Simulation summary

At the LAK on r²SCAN geometries level, an H atom (neighbours Zn at 1.55 Å (which has 2 O); nearest O at 2.74 and 2.77 Å) at an O vacancy holding one H (charge 0; as H on metal; the missing O was bonded to 1 In, 1 Ga and 1 Zn; nearest metals Zn at 2.1 Å, Ga at 2.2 Å, In at 2.3 Å, Zn at 2.8 Å and In at 3.0 Å) in amorphous InGaZnO4 with a low mass density of 5.24 g cm⁻³ (remark: not checked against measurements; a learned potential made the glass; this form is never the stable one in HSE06) shows an isotropic part of the ¹H hyperfine tensor of 67.3 MHz, a smallest-magnitude eigenvalue of the ¹H hyperfine matrix of 65.3 MHz, a principal ¹H hyperfine coupling constant of intermediate magnitude of 65.9 MHz and a strongest principal hyperfine coupling to the hydrogen-1 nucleus of 70.6 MHz.